Simulation summary

According to DFT (r2SCAN), a pair made of O-site N and O-site N in cubic Sc2O3 (charge state +2, C2 symmetry) has a length of the defect's N-N bond of 1.268 Å and a total spin magnetic moment of 2 Bohr magnetons.

At the DFT (r2SCAN) level, Fe on Ga's site next to interstitial N in wurtzite GaN (P63mc) (charge 0, Cs symmetry) shows a length of the defect's N-N bond of 1.325 Å and a total spin magnetic moment of 4 Bohr magnetons.